DFT results

PET-OMat-S (machine-learned potential) run on Sn6Te3SeS4 [P1] finished: VRH shear modulus G = 9.69 GPa, VRH Young's modulus = 25.62 GPa, ω_max(Γ) of the simulation cell = 218.6 cm-1, ΔH_mix relative to Sn3Te2S2 (C2/m) and Sn3Se2S2 (C2/m) = 2.752 meV/atom, ν_VRH = 0.322, vL (polycrystal) = 2.677 km/s
DFT (PBEsol) run on stannite-type Cu2ZnGeS4, Re on the Zn site, 1 in 5 finished: substitution energy = 3.45 eV
mTASK run on BeCdSe2 [Pmn21, No. 31], (100) surface plane, 9.7 Å film finished: valence band maximum below the vacuum level = 6.10 eV
r²SCAN+D3(BJ) run on Mg6Rh2Pd [P-3m1, No. 164], Zn on the Mg site (next to 3 Mg, 1 Pd and 3 Rh), 1 in 24 finished: mean density of states in a window of roughly ±0.4 eV centred on EF = 0.305 states/eV per atom
rMS-RPBEl run on rhombohedral NaN3, (10-10) surface plane, 8.4 Å film finished: computed smallest valence-to-conduction band gap at the same k-point = 1.968 eV
r2SCAN meta-GGA run on orthorhombic MgGeN2 [Pna21, No. 33], Si on the N site (site 2 of 2), 1 in 16 finished: substitution energy = 5.23 eV
HSE06 hybrid DFT run on RhPt4 [R-3m, No. 166], Ir on the Pt site (next to 12 Pt), 1 in 28 (remark: doubtful: it includes the strain energy of another functional's geometry) finished: substitution energy = 0.32 eV
optB88-vdW run on rock salt InP, Al on the In site, 1 in 16 finished: mean density of states in a window of roughly ±0.4 eV centred on EF = 0.515 states/eV per atom
DFT (PBEsol) run on Pt2Pd12CdAg [I4/mmm, No. 139] finished: mean density of states in a window of roughly ±0.4 eV centred on EF = 1.374 states/eV per atom
r2SCAN meta-GGA run on CdHgSe2 [Cm, No. 8], (010) surface plane, 8.7 Å film finished: electron affinity χ = 4.54 eV
HISS+SOC run on LaRhAl4Si2 [P4/mmm, No. 123] finished: mean density of states in a window of roughly ±0.4 eV centred on EF = 0.224 states/eV per atom
DFT (PBEsol) run on HfGeO4 [I41/amd, No. 141] finished: relative permittivity εr (electronic contribution, averaged over directions) = 4.308, zero-frequency electronic refractive index (directional average) = 2.076, refractive index difference ne − no = 0.126
rMS-RPBEl run on YSc4 [I4/mmm, No. 139], (110) surface plane, 9.3 Å film finished: mean density of states in a window of roughly ±0.2 eV centred on EF = 2.424 states/eV per atom
r2SCAN meta-GGA run on Mg4CuGa [C2/c, No. 15] finished: mean density of states in a window of roughly ±0.4 eV centred on EF = 0.350 states/eV per atom
r2SCAN meta-GGA run on Ir3Rh [Pm-3m] (remark: doubtful) finished: ⟨vF⟩ = 5.843 10⁵ m/s
SevenNet-l3i5+D3(BJ) (machine-learned potential) run on Sr2SnI6 [C2/m, No. 12] finished: ΔEf = -1.61 eV atom⁻¹